First-principles data

LC-ωPBE-D3(BJ)/SMD//B3LYP-D4 run on oxidative reaction of CH3C(O)OOH with the Si–Si linkage of the silicon model cluster SiH(SiH3)2–SiH3 in aqueous medium, oxidation by a one-step mechanism, 1 mol dm⁻³ etchant, 3 explicit water molecules added (remark: this method missed its lab check) finished: ΔG(separated reactants → reactant complex) at 25 °C = 18.3 kJ/mol, Gibbs energy of the transition state relative to the separated reactants (2 Si-O bonds form, Si-Si breaks, O-O breaks and 2 H transfers, 25 °C) = 125.2 kJ/mol, Gibbs free energy of the product complex relative to the separated reactants at 25 °C = -447.2 kJ/mol
ωB97M-V/SMD//B3LYP-D4 run on aqueous oxidation of the Si-B bond of SiH2(OH)-BH3⁻ (a cluster model of boron-doped silicon) by peracetic acid, oxidation by a one-step mechanism, 1 mol dm⁻³ etchant, 3 explicit water molecules added (remark: this method missed its lab check) finished: ΔG(separated reactants → reactant complex) at 25 °C = 18.0 kJ/mol, relative free energy of the TS (Si-B and O-O cleavage with Si-O and B-O formation, separated reactants = 0, 25 °C) = 106.9 kJ/mol, Gibbs free energy of the product complex relative to the separated reactants at 25 °C = -480.5 kJ/mol